DFT results

GGA-PBEsol gives TiNi3In2 (space group P4/mmm) a bulk elastic modulus of 146 GPa. GGA-PBEsol predicts that rhombohedral Al5N2PAs2 (space group R3m) has a bulk elastic modulus of 93 GPa. PET-OMat-S (machine-learned potential) gives trigonal SrCa2O3 (space group P-3m1) a bulk elastic modulus of 96 GPa. PET-MAD-S 1.6+D3(BJ) (machine-learned potential) predicts that tetragonal KCuCl2 (space group I-42d) (remark: doubtful: it relaxed to a cell whose proportions differ from the given one's by over 8%) has a bulk elastic modulus of 29 GPa. GGA-PBEsol predicts that rhombohedral V2RhC (space group R3m) has a bulk elastic modulus of 261 GPa. DFT-LDA predicts that cubic Mg2LaAg (space group F-43m) has a bulk elastic modulus of 56 GPa. GGA-PBEsol gives orthorhombic Cu2O3 (space group Fdd2) a bulk elastic modulus of 110 GPa. MACE-MPA-0+D3(BJ) (machine-learned potential) gives monoclinic Ga2SeS4 (space group C2/m) a bulk elastic modulus of 28 GPa. GGA-PBEsol predicts that tetragonal Hf5Pt3 (space group P-4m2) has a bulk elastic modulus of 174 GPa. GGA-PBEsol predicts that BeAg2SnTe4 (space group I-42m) has a bulk elastic modulus of 49 GPa. GGA-PBEsol predicts that triclinic Cu2InGaTe2Se2 (space group P1) has a bulk elastic modulus of 59 GPa. GGA-PBEsol gives monoclinic MgSnPAs (space group Cc) a bulk elastic modulus of 55 GPa. r²SCAN gives B2 CoGa (space group Pm-3m) (at 3 GPa) a bulk elastic modulus of 215 GPa. HSE predicts that monoclinic CuBSSe (space group Cc) has a bulk elastic modulus of 105 GPa. LC-ωPBE predicts that triclinic BaAgO4 (space group P-1) has a bulk elastic modulus of 56 GPa. GGA-PBEsol gives monoclinic InAl2GaO6 (space group Cm) a bulk elastic modulus of 161 GPa. PET-OMat-S (machine-learned potential) gives orthorhombic Ti2CoPtNi2Zn2 (space group C222) a bulk elastic modulus of 172 GPa. PET-OMat-S (machine-learned potential) gives tetragonal TiNbMo6 (space group P4/mmm) a bulk elastic modulus of 223 GPa. DFT-LDA gives tetragonal Ca4AsSeSCl (space group I-4m2) a bulk elastic modulus of 53 GPa. rVV10 predicts that Mo2ReS5Te (space group Cm) has a bulk elastic modulus of 47 GPa. GGA-PBEsol gives orthorhombic YZrPd2 (space group Amm2) a bulk elastic modulus of 116 GPa. GGA-PBEsol gives MgCd4SSe4 (space group Imm2) a bulk elastic modulus of 53 GPa. GGA-PBEsol gives trigonal In4P2AsSb (space group P3m1) a bulk elastic modulus of 56 GPa. PET-OMat-S (machine-learned potential) gives B4PAs2Sb (space group Pmm2) a bulk elastic modulus of 123 GPa.